Simulation summary

When NiP2Si (space group Ima2, orthorhombic) is calculated with r2SCAN meta-GGA, the cell length a is 7.199 Å, the b-axis length is 7.423 Å, the unit-cell parameter c is 10.03 Å, the ρ is 3.687 g cm⁻³ and the average nearest-neighbor distance is 2.186 Å.

When Pd3Sc2Y (space group P4/mmm, tetragonal) (-0.8% biaxial strain in the (001) plane) is calculated with r2SCAN meta-GGA, the cell length a is 3.317 Å, the unit-cell parameter c is 10.30 Å, the ρ is 7.302 g cm⁻³, the average nearest-neighbor distance is 2.859 Å, the minimum distance from Pd to its nearest neighbors is 2.809 Å and the distance from Pd to its farthest first-shell neighbor is 3.317 Å.